r2SCAN+rVV10 gives the band of the antisymmetric N-H stretch of weakly hydrogen-bonded NH2 bonded to Hf and Si (one mode per cell) at the reacting site after the step N-H* + HfCl4 → N-HfCl3* + HCl on (101) facet of SiO2 (α-cristobalite) terminated by NH2 at an areal density of 4.9 nm⁻² (1.6 nm² cell) (remark: such values missed their lab check in r2SCAN+rVV10; one of several forms of this termination; the product may have lower forms; rough for a hydrogen-bonded group) an anharmonic wavenumber (Morse estimate) of 3322 cm-1.